{"formula": "reaction Mo(PF3)6* → Mo(PF3)5* + PF3* on Si-terminated tetragonal MoSi2(112) precovered with 2.4 H per nm²", "case": "1.65 nm² cell", "xc": "rev-vdW-DF2", "r(Mo···P) of the scissile bond in the transition structure [Å]": 3.61, "magnitude of the imaginary frequency at the transition state in the rigid-slab approximation [1/cm]": 38, "net Bader charge of the adsorbate at the transition state [e]": -0.20, "zero-point vibrational energy correction to the forward reaction barrier [eV]": -0.05}